Simulation summary

Hf replacing In near the interface of an amorphous HfO₂ layer on amorphous In₂O₃ (z = 3.0 Å into amorphous In₂O₃, with z = 0 at interface 1) was studied in HISS (remark: one site in one model; a metastable level in HSE06; the same calculation in HSE06 missed its lab check), where its Fermi level above the amorphous In₂O₃ VBM at which charge states +2 and +1 have equal formation energy equals 1.12 eV.